Computed values

DFT-r2SCAN predicts that Nb₂Pd₂SiGe (space group Pmn2₁) has an average nearest-neighbor distance around Ge (CN = 9) of 2.637 angstrom. DFT-PBEsol predicts that Ti₂WCo₃AlGe₂ (space group Pm) has an average nearest-neighbor distance around Ge (CN = 9) of 2.477 angstrom and an average nearest-neighbor distance around Al (CN = 9) of 2.527 angstrom. DFT-r2SCAN gives Hf₂Ta₄Si₃Ge (space group Amm2) an average nearest-neighbor distance around Ge (CN = 9) of 2.687 angstrom. DFT-HSE06 predicts that Sr₂Ca₆SiGe₃ (space group Pm) has an average nearest-neighbor distance around Ge (CN = 9) of 3.267 angstrom and an average nearest-neighbor distance around Si (CN = 9) of 3.250 angstrom. DFT-r2SCAN predicts that Ti₄Pd₂SiGe₃ (space group Amm2) has an average nearest-neighbor distance around Ge (CN = 9) of 2.619 angstrom. DFT-r2SCAN gives Zr2Pt2SiGe (space group Pmn21) an average nearest-neighbor distance around Ge (CN = 9) of 2.713 angstrom.